With r²SCAN, we obtain for a Zn atom (bonded to 4 O at 1.95 to 2.00 Å) in amorphous oxide with a metal composition of In:Ga:Zn = 1:1:4 (defect-free, melt-quenched sample 3) (remark: such values missed their lab check; a learned potential made the glass) a C_Q(⁶⁷Zn) of 12.2 MHz and a quadrupolar asymmetry parameter ηQ of 0.69.
With r²SCAN, we obtain for an In atom (neighbours O at 2.08, 2.12, 2.14 and 2.29 Å; nearest metal Ga at 2.99 Å; 1.94 Å from the defect) with the most spin in its sphere at an O vacancy (charge +1; the missing O was bonded to 3 In and 1 Zn; nearest metals In at 1.9 Å, In at 2.1 Å, In at 2.7 Å, Zn at 2.7 Å and In at 3.6 Å) in amorphous oxide with a metal composition of In:Ga:Zn = 5:1:3 (remark: not checked against measurements; a learned potential made the glass; it may ionize in a larger cell; this method's Ga and In couplings were 30 to 70% too small in two measured radicals; the isotropic part lacks core polarization; this form is never the stable one in HSE06) an isotropic hyperfine parameter a for In-115 of 2403 MHz, an A_min(¹¹⁵In) (hyperfine principal value of smallest magnitude) of 2328 MHz, a ¹¹⁵In HFCC (intermediate-magnitude principal component) of 2330 MHz and a largest-magnitude principal value of the ¹¹⁵In hyperfine tensor of 2550 MHz.
With r2SCAN+rVV10 + spin-orbit coupling, we obtain for Se-site Cl in free-standing 1T-SnSe2 single layer (remark: a shallow level, mostly set by the cell's size; depends on the cell's size; such values missed their lab check) a (+/0) charge transition level above the VBM of 0.74 eV, a (+/0) charge transition level below the CBM of 0.34 eV and a position of the +1/0 defect transition level relative to E_vac of -5.55 eV.
With PBEsol + transition-state theory with r2SCAN vibrations, we obtain for paired Ni and Si vacancies in Ni3Si (nickel silicide) [No. 221] (remark: the same calculation in r2SCAN missed its lab check on diffusion in compounds; uses lower magnetic states in which it wasn't relaxed) a log₁₀ of the defect's own diffusivity (cm²/s, not multiplied by defect concentration) at 300 °C of -10.8.
With HISS, we obtain for a near-interface Si vacancy in SiO2/Si0.75Ge0.25(001) with the Si0.75Ge0.25 strained to match Si (2.0-Å depth into Si0.75Ge0.25 relative to interface 2, bonded to 4 Si atoms) (remark: one site in one model; the defect moves or rebonds away from this site; includes a wider rearrangement of the stack; not converged with the cell's size; the same calculation in HSE06 missed its lab check) a U_eff (q = -1) of -0.01 eV.
With HSE06 ΔSCF, we obtain for an O atom (bonded to 1 H at 0.97 Å, 1 Al at 1.80 Å and 1 Zn at 2.01 Å; bonded to the added H; 0.1 Å into the amorphous InGaZn4O7 from the interface) at C on O's site with added H (charge 0; spin moment 1 μB; 1.4 Å into the amorphous InGaZn4O7 from the interface) in a stack of amorphous InGaZn4O7 with an amorphous Al2O3 overlayer (remark: atoms' shifts narrowly missed their lab check; one small model of the interface; the mean of any spin-split line; includes a wider rearrangement of the stack; a lower structure may be missing) a core-level shift (CLS) of O 1s from its mean binding energy inside the pristine (defect-free) amorphous InGaZn4O7 of 2.36 eV.
With HSE, we obtain for interstitial boron (B(i)) in alpha-As2Se3 (remark: a lower state may be missing; this method missed its lab check on levels) a FWHM at room temperature of the luminescence from hole capture by a centre of charge 0 of 0.39 eV.
With LAK + Landauer transport, we obtain for the Σ53 (6-41)[11-2] symmetric tilt grain boundary in CsCl-type RhAl (remark: the same calculation in r2SCAN missed its lab check on pure metals' clean boundaries) a RA of 3.77 fΩ m², a mean electron reflectivity of 60.8 % and a Landauer conductance per unit cross-sectional area of 0.1611 ×10¹⁵ S/m².
With r2SCAN on HSE06 geometries, we obtain for a vacancy of Al in wurtzite AlN [P63mc] (charge -1, spin 1, about Cs symmetry, nucleus: Al with 4 N at 1.87 to 1.90 Å, 1.87 Å from the atom with the most spin) (remark: the isotropic part lacks core polarization) an isotropic hyperfine parameter a for ²⁷Al of -13.1 MHz and a b(²⁷Al) = (A∥ − A_iso)/2 of 0.36 MHz.
Calculations on the MoO2Cl + CH3Cl abstraction channel of the gas-phase MoO2Cl2 + CH3 reaction with r2SCAN-D4//ωB97X-D3(BJ) (remark: the same calculation in ωB97M-V missed its lab check on transition metals' reaction enthalpies) yield a ΔH of reaction at 298 K of 93.5 kJ/mol.
With GGA-PBEsol, we obtain for anatase TiO2 co-doped with 1 Al and 1 P on Ti sites per 8 formula units (lowest-energy configuration found, zero stress, space group P1, axes of the ideal anatase cell with a ≤ b) (remark: the same calculation in r2SCAN+rVV10 missed its lab check; the cell is polar, so this may be a frozen ferroelectric's response) a soft-mode frequency ωs in the a direction of 119 cm-1, an ω_soft (E ∥ b) of 111 cm-1, a soft-mode frequency ωs in the c direction of 249 cm-1, an a-axis soft-mode contribution normalized to the a-axis ionic dielectric constant of 0.10, a Δε_soft/ε_ion along b of 0.14 and a fractional soft-mode contribution to ε_ion along c of 0.18.
With TASK, we obtain for the nitrogen-decorated oxygen vacancy close to the a-Al2O3/bixbyite-In2O3(001) interface (at a depth of 0.0 Å from interface 1 in bixbyite In2O3) (remark: one site in one model; the same calculation in HSE06 missed its lab check) a 0/-1 thermodynamic transition level with respect to the VBM of bixbyite In2O3 of 1.14 eV.
With rev-vdW-DF2//r2SCAN+rVV10, we obtain for an inhibitor layer of pyridine (bound by pyridine → pyridine*) on amorphous SiO2 with 4.1×10¹⁴ OH/cm² (1.45 nm² supercell) (remark: r2SCAN+rVV10 missed its lab check on layers' densities and losses; one more molecule would fit; one patch of a glass that a learned potential made; the slab has a lower form; this layer may not form) a saturated surface coverage, with filling stopped when sites run out or the energy gain per further molecule is more than 0.5 eV below that of the first of 2.1 molecules per nm².
Calculations on the initial uptake of (diisopropylamino)silane after the inhibitor (dimethylamino)trimethylsilane (100 Pa; a layer with a one-molecule gap in each cell wherever it stays) on bare W(110) versus amorphous Si3N4 with 4.3 NH2 and 4.3 NH per nm² (precursor at 10 Pa) with transition-state theory on optB88-vdW//r2SCAN+rVV10 (no better than guessing on published processes) (remark: r2SCAN+rVV10 missed its lab check on sticking probabilities; first steps on ideal surfaces, not a film's selectivity; one patch of a glass that a learned potential made; the slab has a lower form; this approach missed its lab check on selectivity; uptake on Si3N4 may be too low; uptake on W(110) may be too high) yield a log10 of the relative uptake rate on W(110) versus Si3N4 at 150 °C of 11.4, a log10 of the relative uptake rate on W(110) versus Si3N4 at 250 °C of 10.4 and a log10 of the relative uptake rate on W(110) versus Si3N4 at 350 °C of 9.8.
Calculations on CO2 on the clean Ti-terminated TiN(111) surface (molecularly adsorbed at 1.08 per nm²) with r2SCAN+rVV10 (remark: the slab's magnetism is unchecked; the slab's magnetism is probably much exaggerated; at best metastable, as a reacted form is lower in r2SCAN+rVV10) yield a surface deformation energy of 0.22 eV, a distortion energy of the adsorbate, E_dist,ads of 5.16 eV, an E_int between the deformed adsorbate and surface of -8.72 eV, a nonlocal correlation contribution to the adsorption energy (dispersion) of -0.25 eV, an adsorption-induced change in zero-point energy of -0.03 eV and a largest harmonic wavenumber of the adsorbed species of 1056 cm-1.
With scalar-relativistic r2SCAN, we obtain for an isolated pair of neutral Sr and Nb atoms (lowest electronic state found, head-on collision, by centre-of-mass energy) (remark: not checked against measurements) a distance of closest approach at 1000 eV of 0.647 Å and a distance of closest approach at 3000 eV of 0.4638 Å.